Compound	Space group	Case	Functional	Result
Be$_4$CuLi	F$\bar{4}$3m, no. 216	-	r2SCAN meta-GGA	net magnetic moment μ 0.00 μ_B/atom
GeSb$_2$	P$\bar{3}$m1, no. 164	(01$\bar{1}$2) slab	r2SCAN+rVV10	work function φ 4.46 eV
Sn6SiO8	F-43m	-	r2SCAN meta-GGA	density 5.19 g/cm3; E$_{compound}$ − E$_{competing}$ phases 54 meV atom⁻¹; cohesive energy per atom 4.80 eV per atom
AlNb$_5$SnTa	Pmm2, no. 25	-	r2SCAN meta-GGA	net magnetic moment μ 0.00 μ_B/atom